DFT results

According to r2SCAN, tetragonal Al$_{6}$VHf (P4/mmm) has a heat of formation of -0.36 eV per atom.
According to r2SCAN, monoclinic Zn$_{3}$NiBa$_{3}$ (C2/m) has a heat of formation of -0.12 eV per atom.
According to r2SCAN, tetragonal In$_{4}$CuZr$_{5}$ (P4/mmm) has a heat of formation of -0.37 eV per atom.
According to r2SCAN, monoclinic Au$_{9}$Mg$_{2}$ (C2/m) has a heat of formation of -0.30 eV per atom.